First-principles data

When electron transport in CeSr2O4 [Pbam] is calculated with r²SCAN + SOC (remark: The electrons are so heavy that they may hop rather than move in bands, which the calculation assumes), the peak τ-scaled power factor σS²/τ at 300 K is 3.7 ×10¹⁰ W/(m K² s), the peak τ-scaled power factor σS²/τ at 600 K is 2.6 ×10¹⁰ W/(m K² s) and the peak τ-scaled power factor σS²/τ at 900 K is 2.4 ×10¹⁰ W/(m K² s). When hole transport in HfGa2Ba3O8 [P-3m1] is calculated with r²SCAN + SOC (remark: The holes are so heavy that they may hop rather than move in bands, which the calculation assumes), the peak τ-scaled power factor σS²/τ at 300 K is 9.4 ×10¹⁰ W/(m K² s), the peak τ-scaled power factor σS²/τ at 600 K is 10 ×10¹⁰ W/(m K² s) and the peak τ-scaled power factor σS²/τ at 900 K is 11 ×10¹⁰ W/(m K² s).